Calculated properties

r2SCAN on HSE06 geometries predicts that a substitutional technetium impurity at the zirconium site in m-ZrO₂ (charge -3, spin 1, about C1 symmetry, nucleus: Tc with 4 O at 1.98 to 2.13 Å and 2 Zr at 2.71 to 2.75 Å, part of the defect and with the most spin) (remark: not checked against measurements; this charge is never the stable one; the ground state is unsure) has a ⁹⁹Tc quadrupole coupling χ = eQV_zz/h of -25.5 MHz.
PBEsol on HSE06 geometries predicts that a substitutional technetium impurity at the aluminum site in AlN (charge -1, spin 5/2, about C3v symmetry, nucleus: Tc with 4 N at 2.14 to 2.15 Å, part of the defect and with the most spin) (remark: not checked against measurements) has a ⁹⁹Tc quadrupole coupling χ = eQV_zz/h of 0.65 MHz.
r2SCAN on HSE06 geometries predicts that Tc on In's site in bixbyite In2O3 [Ia-3] (charge +1, spin 3/2, on the In site with 6 O at a mean 2.18 Å, about S6 symmetry, nucleus: Tc with 6 O at 2.04 Å, part of the defect and with the most spin) (remark: not checked against measurements) has a ⁹⁹Tc quadrupole coupling χ = eQV_zz/h of -17.2 MHz.